formula  symmetry  system  method  remark  result
tantalum carbide  P3m1, trigonal  at 4 gigapascals  r2SCAN  -  density of electronic states g(E) within roughly 0.4 eV on either side of the Fermi level 0.370 states/eV per atom
SnOsMn  P6₃/mmc, hexagonal  -  SevenNet-0 (machine-learned potential)  without LO-TO splitting  highest-frequency Γ mode without LO–TO splitting 202 cm-1